Simulation summary

crystal & space group & case & functional & remark & anisotropic hyperfine constant b of ⁹³Nb (A∥ = a + 2b) [MHz] \\
\hline
monoclinic ZrO2 & P21/c & Cl on O's site next to Nb on Zr's site, charge 0, spin 1, on the O site with 3 Zr at a mean 2.09 Å, about C1 symmetry, nucleus: Nb with 6 O at 2.11 to 2.24 Å and 1 Cl at 2.36 Å, part of the defect and with the most spin & hybrid DFT (HSE06) & transition-metal guests' couplings missed their lab check; the orbital term is left out, and may be large & 25.1 \\